DFT results

Within TASK on r2SCAN geometries, GaP (F-43m) with 6.25% of the Ga atoms replaced by Be (1.5×10²¹ cm⁻³) (neutral dopants arranged periodically, fixed undoped r2SCAN cell, without spin-orbit interaction) (remark: the same calculation in HSE06 missed its lab check) is found to have a calculated ΔEg on doping (host-like band edges) of -0.007 eV.

Te-site-doped 2H-MoTe2 (P63/mmc) with an atomic ratio S/(Te + S) of 2.08% (5.4×10²⁰ cm⁻³) (bulk layered structure, periodically repeated neutral impurities, r2SCAN+rVV10 lattice of the pure host, spin-orbit coupling not included) was studied in LAK on r2SCAN+rVV10 geometries (remark: the same calculation in HSE06 missed its lab check), where its calculated ΔEg on doping (host-like band edges) equals -0.011 eV.

Within TASK on r2SCAN+rVV10 geometries, S-site-doped 2H-WS2 (P63/mmc) with an atomic ratio Cl/(S + Cl) of 1.56% (5.7×10²⁰ cm⁻³) (bulk van der Waals crystal, ordered neutral dopants, lattice fixed at undoped-host r2SCAN+rVV10 values, m (Cs) site, without spin-orbit coupling) (remark: not checked against measurements; another form is close in energy, and other methods may prefer it; other states lie between the host-like edges) is found to have a calculated ΔEg on doping (host-like band edges) of -0.031 eV.

AlAs (F-43m) with 6.25% of the Al atoms replaced by Sn (1.4×10²¹ cm⁻³) (neutral dopants arranged periodically, fixed undoped r2SCAN cell, without spin-orbit interaction) was studied in r2SCAN (remark: the same calculation in HSE06 missed its lab check), where its calculated ΔEg on doping (host-like band edges) equals -0.022 eV.

Zn2SnO4 (P4122) with 6.25% of the Zn sites occupied by Mo (1.5×10²¹ cm⁻³) (neutral dopant in a periodic supercell, site coordinated by 6 O, undoped r2SCAN lattice parameters, without SOC) was studied in TASK on r2SCAN geometries (remark: the same calculation in HSE06 missed its lab check), where its calculated ΔEg on doping (host-like band edges) equals 0.038 eV.

BP (F-43m) with 6.25% of the P atoms replaced by S (2.7×10²¹ cm⁻³) (neutral dopants arranged periodically, fixed undoped r2SCAN cell, without spin-orbit interaction) was studied in LAK on r2SCAN geometries (remark: the same calculation in HSE06 missed its lab check), where its calculated ΔEg on doping (host-like band edges) equals 0.005 eV.

Within r2SCAN, Ge-doped GaSb (F-43m, 5.5×10²⁰ cm⁻³, 3.12% of Ga sites substituted) (periodically repeated neutral impurity, at the pure host's r2SCAN+rVV10 lattice constants, SOC not included) (remark: the same calculation in HSE06 missed its lab check) is found to have a calculated ΔEg on doping (host-like band edges) of -0.062 eV.

Within r2SCAN, anatase TiO2 (I41/amd) doped with F on 0.781% of the O sites (4.6×10²⁰ cm⁻³) (neutral dopants arranged periodically, fixed undoped r2SCAN cell, without spin-orbit interaction) (remark: the same calculation in HSE06 missed its lab check) is found to have a calculated ΔEg on doping (host-like band edges) of 0.039 eV.

Within TASK on r2SCAN geometries, AlP (F-43m) with S on 1.56% of the P sites (3.8×10²⁰ cm⁻³) (periodic array of neutral dopants, at the undoped r2SCAN lattice, no spin-orbit coupling) (remark: the same calculation in HSE06 missed its lab check) is found to have a calculated ΔEg on doping (host-like band edges) of -0.024 eV.